Calculated properties

formula	system	theory	remark	result
C54-TiSi2(311)/Si(111) interface with Te substituted for Si	1.3 x 10^14 cm^-2	DFT-r2SCAN	an idealized interface; this method failed its lab check	electron injection barrier at the contact 0.15 eV; p-type SBH 0.63 eV
B2 PrHg(110)/monoclinic Y2SiO5(20-1) interface	-	r2SCAN+rVV10 with HSE06 band edges	this method failed a lab check: a barrier's change between two metals on one substrate; 4f levels left out	barrier height ΦBn 1.62 eV; barrier height ΦBp 4.94 eV
Fm-3m PtSn2(111) on R3m InSe(0001)	-	r2SCAN+rVV10 with HSE06 band edges	this method failed a lab check: a barrier's change between two metals on one substrate	barrier height ΦBn -0.10 eV; barrier height ΦBp 1.22 eV
Mo(110)/rock salt-type BaO(001) interface	-	r2SCAN+rVV10 with HSE06 band edges	-	barrier height ΦBn 0.59 eV
Au on AlGaSb2(110)	-	r2SCAN with HSE06 band edges	this method failed a lab check: a barrier's change between two contacts on one III–V crystal; this method failed a lab check: a barrier's change between two nitrides or other such compounds on Si or Ge	barrier height ΦBn 0.56 eV; barrier height ΦBp 0.28 eV
Tl on ZnO(000-1)	-	r2SCAN with HSE06 band edges	this method failed its lab check	barrier height ΦBn 0.84 eV; barrier height ΦBp 1.66 eV
monolayer SnS on Bi(0001)	-	r2SCAN+rVV10 with HSE06 band edges	this method failed a lab check: a barrier's change between two contacts, against spectra	barrier height ΦBn 0.96 eV; barrier height ΦBp 1.178 eV
Zr on Ge(001)	-	r2SCAN with HSE06 band edges	-	barrier height ΦBn 0.29 eV; barrier height ΦBp 0.37 eV
NiSi on β-Ga2O3(010)	-	r2SCAN with HSE06 band edges	this method failed its lab check	barrier height ΦBn 0.55 eV; barrier height ΦBp 3.64 eV
MoIr on SiGe(110)	-	r2SCAN with HSE06 band edges	this method failed its lab check	barrier height ΦBn 0.75 eV; barrier height ΦBp 0.28 eV
Au(111)/rhombohedral perovskite-type LaAlO3(10−10) interface	-	r2SCAN+rVV10 with HSE06 band edges	-	barrier height ΦBn 2.43 eV
C2/m TaSb2(20-1) on I-42d SiO2(100)	-	r2SCAN+rVV10 with HSE06 band edges	this method failed a lab check: a barrier's change between two metals on one substrate	barrier height ΦBn 3.01 eV; barrier height ΦBp 4.81 eV
AuPb2 on c-BN(001)	-	r2SCAN with HSE06 band edges	this method failed its lab check	barrier height ΦBn 3.06 eV; barrier height ΦBp 2.72 eV
Fm-3m TbTe(100) on F-43m GaAs(110)	-	r2SCAN+rVV10 with HSE06 band edges	this method failed a lab check: a barrier's change between two metals on one substrate; 4f levels left out	barrier height ΦBn 0.46 eV; barrier height ΦBp 0.85 eV
TiGe2(010)/Ge(001) interface with B substituted for Ge	1.24 x 10^14 cm^-2	DFT-HSE06	another sort of site lies lower; an idealized interface; the same calculation in r2SCAN failed its lab check	electron injection barrier at the contact 0.57 eV; p-type SBH 0.18 eV
Fd-3m YNi2(110) on F-43m ZnTe(110)	-	r2SCAN+rVV10 with HSE06 band edges	this method failed a lab check: a barrier's change between two metals on one substrate	barrier height ΦBn 0.96 eV; barrier height ΦBp 1.07 eV
orthorhombic MoP2(010)/orthorhombic Ca2SiO4(110) interface	-	r2SCAN+rVV10 with HSE06 band edges	this method failed a lab check: a barrier's change between two metals on one substrate	barrier height ΦBn 4.99 eV; barrier height ΦBp 0.94 eV
rhombohedral Ni3Se2(10-11)/cubic Ar(100) interface	-	r2SCAN+rVV10 with HSE06 band edges	this method failed a lab check: a barrier's change between two metals on one substrate	barrier height ΦBn 3.87 eV; barrier height ΦBp 6.54 eV
D03 LaMg3(110)/cation-ordered rock-salt Li3NbO4(110) interface	-	r2SCAN+rVV10 with HSE06 band edges	this method failed a lab check: a barrier's change between two metals on one substrate	barrier height ΦBn 0.63 eV; barrier height ΦBp 4.85 eV
Mo2N on AlSb(001)	-	r2SCAN with HSE06 band edges	this method failed its lab check	barrier height ΦBn 0.90 eV; barrier height ΦBp 0.67 eV
VPt3 on 4H-SiC(0001)	-	r2SCAN with HSE06 band edges	this method failed its lab check	barrier height ΦBn 1.91 eV; barrier height ΦBp 1.22 eV
TiSi2(111) [Fddd]/chalcopyrite AgInTe2(110) interface	-	r2SCAN+rVV10 with HSE06 band edges	this method failed a lab check: a barrier's change between two metals on one substrate	barrier height ΦBn -0.01 eV; barrier height ΦBp 0.81 eV
tetragonal Pt2Si(100)/PbFCl-type NdSF(001) interface	-	r2SCAN+rVV10 with HSE06 band edges	this method failed a lab check: a barrier's change between two metals on one substrate; 4f levels left out	barrier height ΦBn -0.09 eV; barrier height ΦBp 2.14 eV
PdZn on GaN(000-1)	-	r2SCAN with HSE06 band edges	this method failed its lab check	barrier height ΦBn 1.81 eV; barrier height ΦBp 1.34 eV